Simulation summary

We ran DFT-PBEsol on the band of the symmetric C-H stretch of CH3 bonded to N (one mode per cell) at the reacting site after the step SiMe3(NMe2) → SiMe3* + NMe2* on (-111)-oriented monoclinic HfO2 with a bare surface (1.3 nm² per periodic cell) (remark: not checked against measurements; the product may have lower forms) and found that its infrared intensity (per cell, field normal to the surface) is 22 km/mol. When the band of the bend of SiH bonded to Ge and two Si (2 modes per cell) at the reacting site before the step SiH4(g) → SiH3* + H* (at two bonded surface atoms (bare Ge and bare Ge)) on otherwise hydrogen-terminated Si(110) surface (1.3 nm² per periodic cell) is calculated with DFT-PBEsol (remark: not checked against measurements), the infrared intensity (per cell, field normal to the surface) is 0.9 km/mol. We ran DFT-PBEsol on the band of the antisymmetric Si-O stretch of O bonded to two Si (one mode per cell) at the reacting site after the step O-H* + Si(nPr)Cl3 → O-SiCl3* + C3H8 on Q³ α-cristobalite SiO2(101) surface (4.9 SiOH nm⁻²) (1.6 nm² per periodic cell) (remark: not checked against measurements; the product may have lower forms) and found that its infrared intensity (per cell, field normal to the surface) is 340 km/mol. We ran DFT-PBEsol on the band of the umbrella of CH3 bonded to N (3 modes per cell) at the reacting site after the step O-H* + Hf(NEtMe)4 → O-Hf(NEtMe)3* + HNEtMe on OH/H-terminated Ge(100)-(2×1) (one of each per dimer, all OH on the same side of the dimer row) (1.3 nm² per periodic cell) (remark: not checked against measurements; the product may have lower forms) and found that its infrared intensity (per cell, field normal to the surface) is 0.1 km/mol. When the band of the bend of OH bonded to two Al (the 3rd highest in wavenumber of 3 such; one mode per cell) at the reacting site before the step O-H* + HfI4 → O-HfI3* + HI on α-Al2O3(0001) (hydroxylated, bridging OH: 15.3 nm⁻²) (1.4 nm² per periodic cell) is calculated with rev-vdW-DF2 (remark: not checked against measurements; less sure, as it couples to atoms that were held), the infrared intensity (per cell, field normal to the surface) is 2.6 km/mol. When the band of the symmetric C-H stretch of CH3 bonded to Al and Si (one mode per cell) at the reacting site after the step SiMe3(NMe2) → SiMe3* + NMe2* on bare AlN(10-10) (0.9 nm² per periodic cell) is calculated with DFT-PBEsol (remark: not checked against measurements; the product may have lower forms), the infrared intensity (per cell, field normal to the surface) is 2.6 km/mol. We ran rev-vdW-DF2 on the band of the symmetric N-H stretch of hydrogen-bonded NH2 bonded to two Si (one mode per cell) at the reacting site after the step N-MoF5* + NH3 → N-MoF4(NH2)* + HF (earlier: MoF6 binds at N-H and loses F as HF; one surface proton had also moved) on β-Si3N4(0001) with 6.0 NH2 and 6.0 NH per nm² (1.5 nm² cell) (remark: not checked against measurements; the product may have lower forms) and found that its infrared intensity (per cell, field normal to the surface) is 3.7 km/mol.